Computed values

| formula | system | method | remark | result |
|---|---|---|---|---|
| amorphous In-Ga-Zn-O (In:Ga:Zn = 5:1:6) | In atom (neighbours O at 2.06, 2.06, 2.07 and 2.07 Å; nearest metal Zn at 3.03 Å; 2.27 Å from the defect) at an O vacancy (charge +1; the missing O was bonded to 2 In and 2 Zn; nearest metals Zn at 2.1 Å, In at 2.1 Å, Zn at 2.2 Å, In at 2.3 Å and Ga at 3.7 Å) | r2SCAN meta-GGA | a learned potential made the glass; the structure isn't a minimum in HSE06; it may ionize in a larger cell; this form is never the stable one in HSE06 | s-orbital spin population in the atom's PAW sphere 0.010 electrons; p-orbital spin population in the atom's PAW sphere 0.003 electrons; local d spin magnetization in the PAW sphere 0.003 electrons |
| a-GaZnO (Ga:Zn = 2:1) | O atom (neighbours Ga at 1.83 Å (which has 3 O), Ga at 1.88 Å (4 O), Zn at 2.17 Å (4 O); 3.16 Å from the defect) at an O vacancy holding one H (charge 0; as H on metal; the missing O was bonded to 2 Ga and 2 Zn; nearest metals Ga at 1.8 Å, Ga at 2.0 Å, Zn at 2.1 Å, Zn at 2.7 Å and Zn at 2.8 Å) | LAK on r2SCAN geometries | a learned potential made the glass; this form is never the stable one in HSE06 | s-orbital spin population in the atom's PAW sphere 0.006 electrons; p-orbital spin population in the atom's PAW sphere 0.035 electrons |